crystal; system; method; remark; E_removal (easiest site found, any ligands from the surface) [eV]
AlN(0001), with OH on three in four of the top Al atoms and H2O on the rest, after adsorbing 4.0 HCl per nm²; removal of one surface atom as NH3(g), 1.00 nm² cell; r2SCAN+rVV10; "not checked against measurements; a rebuilt layer, which a real surface needn't reach; an upper bound; the polar slab has an unscreened field; the starting surface has a lower form"; 2.60